First-principles data

Formula  Case  Method  Remark  Reaction energy per molecule relative to the uncoated surface and gas-phase molecules (negative = favorable) [eV]  Areal reaction energy ΔE/A (uncoated surface and gas as reference, ΔE < 0 favorable) [eV/nm²]  Work function of the bare surface [eV]
adsorbate-free Cu(111) surface  ordered monolayer of the phosphonic acid C8H19O3P (R-PO(OH)2 → RPO3H* + ½ H2, R = octyl), 4.55 molecules per nm², 1 per cell  rev-vdW-DF2  not checked against measurements  -1.93  -8.8  5.06